compound  symmetry  system  method  remark  result
ordered CdSe0.8Te0.2  I-4  (1 0 0) surface, 19.5-Å-thick slab  r²SCAN+D3(BJ)  -  electron affinity 4.8 eV
Na2ZrCl6  R-3  sheet, 4 layers  r²SCAN+D3(BJ)  doubtful  mean electron effective mass 2.63 electron masses
Y2Cu6Al  P-3m1  -  SOGGA  -  density of states within about 0.2 eV of the Fermi level 0.501 states/eV per atom
Ti3VCN3  R3m  -  DFT-r2SCAN  -  lattice constant a 2.981 Å; lattice constant c 29.24 Å
GaAl5As3Sb3  Pm  neutral As vacancy (VAs) (site 2 of 3), 24-atom cell, μ_i = μ_i(pure element)  DFT (LDA)  doubtful: it includes the strain energy of another functional's geometry  formation energy 3.9 eV
ordered Mg0.2Cd0.8Se  -  (010) slab, around 9 Å thick, {110} surface in the parent cubic setting, substitutional S on the outermost Se sites  DFT-PBEsol  -  mean distance to the nearest neighbour 2.488 Å; height between the outermost atoms 6.486 Å; distance from a replaced site to the nearest atom of the rest of the film 2.411 Å
ScRhZn4  F-43m  neutral Sc on the Rh site (ScRh), 24-atom simulation cell  DFT-PBEsol  doubtful  net spin moment of the cell 0.366 μB; largest spin moment on one atom 0.108 μB
KBiSe2  R3m  (11-20) surface, 6.3-Å-thick slab  HLE16  -  electron affinity 3.8 eV